{"compound": "adsorbed ClF on bare Cu(111)", "system": "coverage 1.14 per nm², reacted: split into F (on Cu) and Cl (on Cu), 1 Cl-F bond opened", "method": "r2SCAN+rVV10", "shortest Cl-Cu bond length between adsorbate and surface [Å]": 2.34, "shortest F-Cu bond length between adsorbate and surface [Å]": 2.04}